{"compound": "non-polar orthorhombic (Pbcn) Hf0.75Zr0.25O2 with Si on 3.12% of the cation sites", "system": "stress-free, one quasi-random Hf23Zr8SiO64 cell", "method": "r²SCAN+rVV10", "effective coordination number of O": 2.9, "average bond length lav of O [Å]": 2.069}
{"compound": "antipolar ZrO₂ (orthorhombic, Pbca, No. 61) with site occupancies of 6.25% Al (cation) and 3.12% H (anion)", "system": "stress-free, one quasi-random Zr30Al2O62H2 cell", "method": "r²SCAN+rVV10", "effective coordination number of O": 3.4, "average bond length lav of O [Å]": 2.128}
{"compound": "polar orthorhombic (Pca21) HfO2 with La on 12.5% of the cation sites, Si on 6.25% of the cation sites and compensating vacancies on 3.12% of the O sites", "system": "stress-free, one quasi-random Hf26La4Si2O62 cell", "method": "r²SCAN+rVV10", "effective coordination number of O": 2.9, "average bond length lav of O [Å]": 2.071}
{"compound": "m-HfO₂ (space group P21/c) with substitutional Al at 3.12% and Y at 3.12% of cation sites plus charge-compensating vacancies at 1.56% of O sites", "system": "stress-free, one quasi-random Hf30AlYO63 cell", "method": "r²SCAN+rVV10", "effective coordination number of O": 3.4, "average bond length lav of O [Å]": 2.118}
{"compound": "Ti-doped m-Hf₀.₅Zr₀.₅O₂ (P21/c), 12.5 cat% Ti", "system": "clamped to the polar phase's (111) plane at +2% biaxial strain, in its own lowest orientation, one quasi-random Hf14Zr14Ti4O64 cell", "method": "r²SCAN+rVV10", "effective coordination number of O": 3.3, "average bond length lav of O [Å]": 2.110}
{"compound": "La-V co-doped m-ZrO₂ (P21/c), 9.38 cat% La and 9.38 cat% V", "system": "stress-free, one quasi-random Zr26La3V3O64 cell", "method": "r²SCAN+rVV10", "effective coordination number of O": 2.9, "average bond length lav of O [Å]": 2.088}
{"compound": "monoclinic (P21/c) HfO2 with Sr on 6.25% of the cation sites and Nb on 12.5% of the cation sites", "system": "stress-free, one quasi-random Hf26Nb4Sr2O64 cell", "method": "r²SCAN+rVV10", "effective coordination number of O": 3.3, "average bond length lav of O [Å]": 2.117}